DFT results

Compound	Symmetry	System	Theory	Remark	Result
rhombohedral Pt₂Cu₄Al₉	No. 146	point defect Vac_Al× (site 5 of 5), 30-atom supercell	HSE06	-	density of electronic states g(E) within roughly 0.4 eV on either side of the Fermi level 0.164 states/eV per atom
tetragonal AgCd₂GaSe₄	No. 121	(100) surface, film thickness 6.0 Å	r²SCAN	-	CBM depth below vacuum 4.38 eV
rhombohedral NiAgF₂	No. 166	(11-20) surface, film thickness 8.7 Å	PBEsol	-	total magnetic moment per atom 0.47 μB/atom
rhombohedral HCoO₂	No. 166	(10-10) surface, film thickness 5.8 Å	TM	-	work function Φ 5.76 eV
tetragonal Ca₆ZnAl	No. 139	-	PBEsol	-	density of electronic states g(E) within roughly 0.2 eV on either side of the Fermi level 0.797 states/eV per atom; G_H 15.85 GPa; Young's modulus (Voigt–Reuss–Hill average) 39.17 GPa; elastic constant C11 45.94 GPa; elastic constant C12 10.10 GPa; elastic constant C13 19.33 GPa
tetragonal Pt₂Ni	No. 141	-	r²SCAN	-	average volume per atom 14.0 Å3/atom
monoclinic CoCu₂Al₄	No. 12	(110) surface, film thickness 7.9 Å	BEEF-vdW	-	work function Φ 4.45 eV
tetragonal Sr₂Rh₃PtGa₄	No. 115	point defect Pt_Ga× (site 2 of 3), 30-atom cell, chemical potentials of the pure elements	PBEsol	-	E_f 0.94 eV
tetragonal Zr₄TiZn₅	No. 123	(110) surface, film thickness 9.2 Å	PET-OMAD-S (machine-learned potential)	-	surface energy 1.80 J/m²
CrPd2Au	P4/mmm	Cu substituting for Au, 1 in 8	PBEsol	-	energy of substitution 0.20 eV
NpI3	Cmcm	sheet, 1 layer	r2SCAN+D3(BJ)	-	energy of cleavage 0.25 J/m²
La2Pd4AuSb3	C222	Cu substituting for Pd (site 2 of 3), 1 in 12	HSE06	doubtful: it includes the strain energy of another functional's geometry	energy of substitution 0.96 eV
tetragonal SrCaTe₄	No. 125	(100) surface, film thickness 6.8 Å	N12	-	CBM depth below vacuum 3.65 eV
monoclinic InGa₂AlO₆	No. 15	(100) surface, film thickness 9.3 Å	vdW-DF2	-	CBM depth below vacuum 5.06 eV
rhombohedral ZrNb₃C₃	No. 160	-	MACE-MPA-0 (machine-learned potential)	doubtful: the cell is unstable against strain in DFT	K_0 231 GPa
Cd₄ZnS₅	-	slab model of the (010) surface, approx. thickness: 10 Å, orientation: {110} (parent cubic basis), substitution: Se for outermost S	HSEsol	-	calculated bandgap 2.27 eV
Nb4SiC2	Cmcm	In substituting for Si, 1 in 6	r²SCAN	-	density of electronic states g(E) within roughly 0.4 eV on either side of the Fermi level 0.392 states/eV per atom
cubic Fe₂CoGe	No. 216	point defect Mg_Co, 1 of 8 replaced	PBEsol+DMFT	-	maximum dynamically screened moment of a d shell in the paramagnetic state 2.459 μB; maximum short-time (τ = 0) d-shell moment 2.683 μB
trigonal Fe₂Co₃Pd	No. 156	-	PBEsol+DMFT	-	maximum dynamically screened moment of a d shell in the paramagnetic state 2.088 μB; maximum short-time (τ = 0) d-shell moment 2.528 μB
cubic K₃WS₄	No. 217	(001) surface, film thickness 15.2 Å	PBEsol	-	density of electronic states g(E) within roughly 0.2 eV on either side of the Fermi level 0.674 states/eV per atom
orthorhombic HgP₂	No. 33	(100) surface, film thickness 14.7 Å	HSE06	-	calculated bandgap 1.89 eV
monoclinic MgZr₃Co₃Ru	No. 8	-	PBEsol	-	total magnetic moment per atom 0.13 μB/atom
monoclinic PbSnSSe	No. 8	-	PET-OMat-S (machine-learned potential)	-	G_H 11.14 GPa; Young's modulus (Voigt–Reuss–Hill average) 28.13 GPa; Voigt-Reuss-Hill Poisson ratio ν_VRH 0.263; longitudinal wave velocity of the polycrystalline aggregate 2.323 km s⁻¹; polycrystalline transverse sound velocity 1.318 km s⁻¹; θ_D^el 143.2 K
monoclinic NbV₂Mo₃Si₂	No. 5	-	LDA	doubtful: it includes the strain energy of another functional's geometry	mixing energy relative to V₃Mo₃Si₂ and Nb₃Mo₃Si₂ in the R32 structure 29.20 meV per atom
MgCdZnTe3	Cm	-	PBEsol	-	formation energy per atom -0.52 eV/atom
Ni3Sn-type Ti₃In	-	point defect Ga_In, 1 of 6 replaced	r²SCAN	-	lattice parameter a 5.863 Å; c-axis lattice parameter 4.751 Å; average bond length at the dopant site (12 nearest neighbors) 2.873 Å; relative change in volume per atom -1.637 %
rhombohedral Th₂S₂SeH₂	No. 166	2D slab, 1L nanosheet	r2SCAN+rVV10	-	hole effective mass (harmonic mean over directions) 0.971 m_0
MgScIr₂Ga₂	-	slab model of the (11-20) surface, approx. thickness 9 Å, In instead of the outermost Ga	PBEsol	-	average nearest-neighbor distance 2.599 Å; thickness excluding van der Waals radii 7.637 Å; nearest-neighbour distance from a substitution site to the rest of the slab 2.738 Å
Ba2MgS2I2	I4/mmm	-	r²SCAN	-	hole effective mass (harmonic mean over directions) 0.878 m_0
orthorhombic Y₄Au₃Zn	No. 25	point defect Vac_Au× (site 2 of 3), 32-atom supercell	r2SCAN+SOC	-	density of electronic states g(E) within roughly 0.4 eV on either side of the Fermi level 0.749 states/eV per atom
tetragonal RhNiP	No. 129	(100) surface, film thickness 3.5 Å	r²SCAN	-	surface energy 1.75 J/m²
trigonal YScAu₂Ge₂	No. 156	(11-20) surface, film thickness 8.7 Å	rMS-RPBEl	-	density of electronic states g(E) within roughly 0.2 eV on either side of the Fermi level 0.281 states/eV per atom